When a neutral vacant Al site (VAl) (site 1 of 2) in ordered Ga0.25Al0.75N (P-42m) (under -3% of biaxial strain in the (001) plane, 32-atom cell) is calculated with DFT-PBEsol, the cell spin magnetic moment is 3 μ_B and the largest single-site spin moment (m_max) is 0.420 μ_B.
When a neutral vacant Sb site (VSb) (site 2 of 2) in Al3As2Sb (P3m1) (36-atom cell) is calculated with PBE0 (remark: doubtful), the cell spin magnetic moment is 0.985 μ_B.
When a neutral Ti interstitial (Ti_i) in TiSnSe4 (P3m1) (24-atom cell) is calculated with rVV10 (remark: doubtful: the moment doesn't fit the electron count, so bands are partly filled on this k-mesh), the cell spin magnetic moment is 1.333 μ_B and the largest single-site spin moment (m_max) is 0.314 μ_B.
We ran r2SCAN+D4 on an Ag-on-Si substitution (AgSi) (site 2 of 3) in silicon(IV) oxide (C2) (1 in 8) and found that its cell spin magnetic moment is 1 μ_B and its largest single-site spin moment (m_max) is 0.207 μ_B.
We ran DFT-r2SCAN on a Pb-on-In substitution (PbIn) (site 3 of 3) in ordered In0.5Al0.5N (P3m1) (1 in 9) and found that its cell spin magnetic moment is 0.958 μ_B and its largest single-site spin moment (m_max) is 0.252 μ_B.
When a Bi-on-Hf substitution (BiHf) (4-fold site) in trihafnium tetranitride (I41/amd) (1 in 12) is calculated with LAK (remark: doubtful), the cell spin magnetic moment is 0.000 μ_B and the largest single-site spin moment (m_max) is 0.000 μ_B.
When a Br-on-Se substitution (BrSe) (next to 3 W) in ordered W0.25Mo0.75Se0.5Te1.5 (P3m1) (1 in 6) is calculated with DFT-PBE (remark: doubtful), the cell spin magnetic moment is 0.000 μ_B and the largest single-site spin moment (m_max) is 0.000 μ_B.
We ran DFT-PBEsol on a neutral vacant Al site (VAl) (site 1 of 4) in InGaAl4N6 (Cm) (24-atom cell) and found that its cell spin magnetic moment is 3 μ_B and its largest single-site spin moment (m_max) is 0.479 μ_B.
We ran PBE+D3(BJ) on a Cu-on-Cd substitution (CuCd) in defect chalcopyrite cadmium gallium telluride (1 in 5) (remark: doubtful) and found that its cell spin magnetic moment is 0.000 μ_B and its largest single-site spin moment (m_max) is 0.000 μ_B.
When a Ta-on-Hf substitution (Ta_Hf) (site 1 of 2) in Hf2TiVO8 (Pm) (1 in 4) is calculated with DFT-PBE, the cell spin magnetic moment is 3 μ_B and the largest single-site spin moment (m_max) is 1.328 μ_B.
When a neutral Li-on-Mg antisite defect (LiMg) in orthorhombic lithium magnesium nitride (24-atom cell) is calculated with DFT-HSE06 (remark: doubtful), the cell spin magnetic moment is 0.000 μ_B and the largest single-site spin moment (m_max) is 0.002 μ_B.
When a neutral vacant Zn site (VZn) in Na2ZnS2 (Ibam) (30-atom cell) is calculated with DFT-r2SCAN (remark: doubtful: the moment doesn't fit the electron count, so bands are partly filled on this k-mesh), the cell spin magnetic moment is 1.875 μ_B and the largest single-site spin moment (m_max) is 0.215 μ_B.
We ran DFT (LDA) on a C-on-N substitution (CN) (site 2 of 2) in orthorhombic magnesium germanium nitride (1 in 16) and found that its cell spin magnetic moment is 1 μ_B and its largest single-site spin moment (m_max) is 0.221 μ_B.
When a neutral vacant Mn site (VMn) in manganese(II) aluminate spinel (Fd-3m) (56-atom cell) is calculated with DFT-r2SCAN (remark: doubtful: the moment doesn't fit the electron count, so bands are partly filled on this k-mesh), the cell spin magnetic moment is 5.129 μ_B and the largest single-site spin moment (m_max) is 3.824 μ_B.
We ran WC on a Ni-on-Co substitution (NiCo) in H4CoO2Cl2 (C2/m) (1 in 4) and found that its cell spin magnetic moment is 11 μ_B and its largest single-site spin moment (m_max) is 2.495 μ_B.
We ran DFT (LDA) on Pb substituting for Sc in ScIn2AlO6 (R3) (1 in 4) (remark: doubtful) and found that its cell spin magnetic moment is 0.926 μ_B.